MnFe3Si8 (P4/mmm) / DFT-r2SCAN / minimum Si–Si interatomic distance: 2.34 Å / minimum iron–silicon bond distance d_min: 2.35 Å / minimum manganese–silicon bond distance d_min: 2.36 Å